DFT results

## NbS2, sheet, two layers, turned 180°, S over a hollow
LDA results
theoretical bandgap energy: 0.0 eV

## BiSbTe3, nanosheet, two layers, parallel, Te over a deeper Te
PBE+D3(BJ) results
remark: doubtful
ionization energy: 4.8 eV